Calculated properties

According to HSE06 ΔSCF on r2SCAN+rVV10 geometries, a C atom (bonded to 2 H, N and C) of intact adsorbed HNEtMe on hydroxylated (-111) face of monoclinic-phase HfO2 bearing 2.3 terminal and 2.3 bridging OH groups per square nanometer (surface concentration Γ = 0.76 nm⁻²) (remark: its lab check passed, but had no case like this) has a C 1s core ionization energy (relative to the vacuum level of the surface with no adsorbate, calibrated using one experimental peak) of 290.93 eV. According to DFT (r2SCAN), a Ga atom (neighbours O at 1.86, 1.87 and 2.06 Å; nearest metal Ga at 3.01 Å; 1.84 Å from the defect) with the most spin in its sphere at an O vacancy holding one H (charge 0; as H on metal; the missing O was bonded to 2 Ga and 1 Zn; nearest metals Ga at 1.8 Å, Ga at 1.8 Å, Ga at 3.5 Å, Zn at 3.6 Å and Zn at 3.6 Å) in amorphous Ga-Zn oxide (Ga:Zn = 1:1) (remark: a learned potential made the glass; this form is never the stable one in HSE06) has a site-projected s spin magnetisation (PAW sphere) of 0.213 electrons, a p component of the local spin magnetization in the PAW sphere of 0.112 electrons and a l = 2 spin population in the atom's PAW augmentation sphere of -0.001 electrons. At the r2SCAN ΔSCF on HSE06 geometries level, an O atom (bonded to 2 Si at 1.62 to 1.64 Å with an angle of 131°; 4.7 Å from the defect's centre; 0.9 Å into the amorphous SiO2 from the Si0.75Ge0.25/SiO2 interface at the channel's upper face) at a Si vacancy with added 4 H (charge 0; 3.0 Å into the Si0.75Ge0.25 from the Si0.75Ge0.25/SiO2 interface at the channel's upper face) in a stack of HfO2/SiO2 on Si0.75Ge0.25(001) pseudomorphically strained to Si (remark: atoms' shifts narrowly missed their lab check; one small model of the interface; the alloy is an ordered stand-in) shows an O 1s core-level shift relative to the same atom in the defect-free structure of 0.03 eV. According to r2SCAN+rVV10, a freestanding (001)-oriented Hf0.5Zr0.5O2 thin film 3 cation layers thick, cut from the ferroelectric orthorhombic Pca2_1 phase (polar axis: c, ordering: alternate Hf/Zr planes, supercell: 1×2, O²⁻ transferred from negative to positive face: 1 per 53 Å²) (remark: not checked against measurements; it may have no barrier to the lower form; only metastable) has an average M–O_2c bond length on the negative polar face of 2.00 Å, a mean QTAIM charge of O coordinated by 2 cations at the negative-polarization surface of -1.23 e, an average M–O_3c bond length on the negative polar face of 2.17 Å, a mean QTAIM charge of O coordinated by 3 cations at the negative-polarization surface of -1.33 e, an average M–O_4c bond length on the negative polar face of 2.19 Å and a mean QTAIM charge of O coordinated by 4 cations at the negative-polarization surface of -1.36 e. According to DFT (r2SCAN), bismuth diffusion via vacancies in NbAl3 (I4/mmm) (substitutional on the Al site, paired with V_Al) has a m_Bi at the TS of 0 μ_B, a defect relaxation volume in the saddle-point configuration of 8.6 Å³, a nearest bismuth-aluminum distance at the transition state of 2.82 Å and a nearest bismuth-niobium distance at the transition state of 2.86 Å. At the hybrid DFT (HSE06) level, Hf on Al's site next to a vacancy of N in wurtzite AlN (P63mc) (net spin 2 μB at charge 0 and 1 μB at charge -1) (remark: such values missed their lab check) shows a PL band width W(0 K) for hole capture by the -1 state of 0.52 eV. At the HSE06 on r2SCAN geometries level, InN in the P63mc structure containing 8.9×10²⁰ tellurium impurities per cubic centimeter on 2.78% of the nitrogen lattice positions (periodic neutral impurities, r2SCAN lattice of the undoped host, spin-orbit coupling neglected) (remark: not checked against measurements) shows a Fermi level position above the CBM of 1.573 eV. According to optB88-vdW//rev-vdW-DF2, the reaction Al(N(CH3)2)(dmap)* → Al(N(CH3)2)* + dmap* on Al-terminated NiAl(100) (dmap: 1-dimethylamino-2-propoxide) (remark: the same calculation in rev-vdW-DF2 missed its lab check; only an estimate, as no saddle converged) has an energy barrier for the surface reaction from the adsorbed initial state of 1.01 eV. At the HSE06 on r2SCAN geometries level, an In atom (bonded to 6 O at 2.15 to 2.26 Å) in amorphous In-Ga-Zn oxide (In:Ga:Zn = 5:1:3) (defect-free, quenched sample 6) (remark: such values missed their lab check, which had only other elements; a learned potential made the glass; the sign means little, as η is near 1) shows a QCC C_Q for In-115 of -121 MHz. At the DFT (r2SCAN) level, an O atom (neighbours Ga at 1.85 Å (which has 5 O), Ga at 1.87 Å (5 O), In at 2.21 Å (5 O)) in amorphous In-Ga-Zn-O (In:Ga:Zn = 2:3:1) (quenched structure 8, no defects) (remark: not checked against measurements; a learned potential made the glass) shows a ΔE_B(O 1s, initial state) with respect to the pristine-film O average of -0.10 eV. According to B3LYP-D4/C-PCM, the fourth intermediate in the aqueous cleavage of the Si-Si bond of SiHF2-SiH3 (a cluster model of silicon) by NH2O⁻ (3 further explicit waters, etchant at 1 mol/L, associative path; at this point: with the bond broken and a new group on the center) has a length of the Si–Si bond to the leaving group of 5.573 Å. According to DD-r2SCAN, a sulfur dopant on a carbon site complexed with a carbon interstitial (S_C–C_i) in 4H-SiC (P63mc) (hexagonal C site, spin moment 0 μB in charge state 0 and 1 μB in charge state -1) (remark: it has rearranged away from the named sites; from an extrapolated curve; such values missed their lab check) has a relaxation energy in charge state -1, from the equilibrium geometry of charge state 0 of 0.50 eV and a Huang–Rhys S of the final charge state -1 after a vertical transition at the geometry of charge state 0 of 8.2. According to HSE06 ΔSCF, an added F atom (bonded to 1 Al at 1.84 Å and 2 Zn at 2.07 to 2.21 Å; 0.3 Å into the amorphous Al2O3 from the interface) at an O vacancy with added F (charge +1; 0.3 Å into the amorphous Al2O3 from the interface) in a stack of a-Al2O3-coated a-InGaZn4O7 (remark: atoms' shifts narrowly missed their lab check; one small model of the interface) has a core-level F 1s binding energy (on a scale that puts the mean O 1s line of the amorphous Al2O3 at 531 eV, calibrated to one measured line of each element) of 686.27 eV. At the RPBE//rev-vdW-DF2 level, the surface reaction Hf(NH)F2(ads) + H(ads) → Hf(NH)F(ads) + HF(ads) on Hf/N-terminated HfN(100) (remark: freeing the products takes more than this barrier; a lower minimum lies just before the saddle; a reactant or product has no intact minimum) shows an E_a relative to separately adsorbed reactants of 2.67 eV. According to RPBE//r2SCAN+rVV10, the reaction C2H4(g) → C2H4* (addition to dangling bonds; one C atom bonds to each site) at two top atoms that face each other across a trough (bare Si and bare Si) on Si(110) surface with all other surface sites capped by H (lateral cell area of 1.25 nm²) (remark: not checked against measurements) has an energy of reaction, from isolated reactants to product of -2.23 eV. According to ωB97M-V/SMD//B3LYP-D4, the second intermediate in the aqueous cleavage of the Si-Si bond of SiH(OH)-SiH2 in the ring SiH(OH)(SiH2)5 (a cluster model of amorphous silicon) by HF2⁻ (3 further explicit waters, etchant at 1 mol/L, associative path; at this point: with the bond broken and a new group on the center) has an IAO net charge q(Si) of the central atom of 1.27 e, a leaving Si atom charge (IAO) of -0.30 e and a Si–F Wiberg index for the newly created bond of 0.58. At the r2SCAN+rVV10 level, the reaction Ta-N + CH3OH → Ta-OCH3 + H-N of one molecule with one Ta-N bond in Ta3N5 in non-crystalline form (single site chosen for a low-energy product: bond length 1.91 Å, Ta under attack bound to 6 N, departing N bound to 3 Ta with angles of 95° and 112° to that bond) (remark: this method missed its lab check on reaction energies; a learned potential made the glass; other bonds change too; the search is unsure in glasses with a metal; the molecule falls apart with no barrier; the attacked bond doesn't fully break) shows a reaction energy ΔE referenced to the isolated molecule and the bare glass, negative if favorable of -0.11 eV. According to optB88-vdW//rev-vdW-DF2, the reaction Ni(CH2CHCH2)(Cp)* → Ni(Cp)* + CH2CHCH2* on Ni/Si-terminated NiSi(111) precovered with 2.6 N(CH3)2 per nm² (lateral cell area: 1.16 nm²) (remark: the same calculation in rev-vdW-DF2 missed its lab check on clean surfaces' barriers; the barrier may be too high, as the path starts above the reactants' lowest state; the layer rearranges into a higher form than its reference, and a lower one may exist; it binds differently on the clean surface) has a transition-state energy relative to that on the clean surface, both referenced to the gas phase of 0.96 eV. According to hybrid DFT (HSE06), As substituting for Si near the interface of SiO2 on Si3N4 (1.1 Å from interface 2 in a-SiO2, coordinated by 1 N and 3 O) (remark: one site in one model; this method missed its lab check) has a vertical charge transition level above the VBM of amorphous Si3N4 (charge 0 → -1) of 2.76 eV, an E(q = -1, geometry of q = 0) − E(q = -1, relaxed geometry) of 1.59 eV, a vertical charge transition level above the VBM of amorphous Si3N4 (charge -1 → 0) of 0.04 eV, an E(q = 0, geometry of q = -1) − E(q = 0, relaxed geometry) of 1.13 eV and a ΔQ = (Σ m_i ΔR_i²)^½ between charge states 0 and -1 of 3.0 amu^½ Å. At the rev-vdW-DF2 level, the band of the Si-O stretch of OH bonded to Hf and Si (one mode per cell) at the reacting site after the step O-HfI3* + NH3 → O-HfI2(NH2)* + HI (earlier: HfI4 binds at O-H and loses I as HI) on SiO2(101) (α-cristobalite, 4.9 single silanols/nm²) (A_cell = 1.6 nm²) (remark: the product may have lower forms) shows an average length of the bonds undergoing the stretching vibration of 1.686 Å. According to DFT-PBEsol, the band of the rock of CH3 bonded to C (mixed with the rock of CH2 bonded to C and O; the highest in wavenumber of 3 such; 3 modes per cell) at the reacting site after the step O-H* + Si(OEt)4 → O-Si(OEt)3* + EtOH on amorphous InGaZnO4 with 6.9 OH/nm² (A_cell = 1.2 nm²) (remark: not checked against measurements; one small patch, and a learned potential made the glass; the product may have lower forms; rough, from few k-points) has an I_IR per cell (in-plane, x + y) of 210 km/mol. At the PBE0-D3(BJ)/SMD//B3LYP-D4 level, the aqueous etch step in which water, assisted by NH3, cleaves the Si-Si bond of the Si cluster model SiHF2-SiH3 (associative attack at 1 molar etchant, with 3 more water molecules included explicitly) (remark: this method missed its lab check; the change with temperature is unreliable) shows a log10 of the per-bond transition state theory rate in s⁻¹ at 80 °C in 1 M etchant of 5.0. According to LAK + Landauer transport, W substituting for Co at the Σ3 (112)[1-10] symmetric tilt grain boundary in fluorite CoSi2 (2.89 solute atoms per nm²) (remark: the same calculation in r2SCAN missed its lab check on pure metals' clean boundaries; the solute changed the boundary's structure; may not be converged) has a ΔRA relative to the clean boundary of 1.08 fΩ m², a Sharvin-corrected specific resistance of 2.89 fΩ m², a ⟨R⟩, average electron reflection probability of 70.0 % and a conductance per area from the Landauer formula of 0.2423 ×10¹⁵ S/m². At the optB88-vdW//rev-vdW-DF2 level, CHCCCHCHO* + O* → CHCCCHCO* + OH* on Ir(100) (remark: not checked against measurements) shows a reaction energy at infinite separation of the adsorbed species of -0.31 eV.